Computed values

formula & symmetry & functional & result \\
\hline
InAlCrF6 & C2 & r2SCAN+U shifted to the HSE06 gap & onset of direct absorption at 1 per μm 3.94 eV; calculated onset above band gap 0.11 eV; onset of direct absorption at 10 per μm 6.09 eV; direct absorption at 589 nm 0.00 per μm; efficiency of an ideal solar cell 0.5 μm thick by direct absorption 0.0 % \\
AcYF₆ & P4₂/m & r2SCAN + SOC & r2SCAN gap with the coupling 7.77 eV \\
Y3Ag3HfTe8 & R-3m & r2SCAN+rVV10 & formation energy -0.99 eV/atom \\
ScMoFe & Imma & r²SCAN & net magnetic moment 0.00 μB/atom \\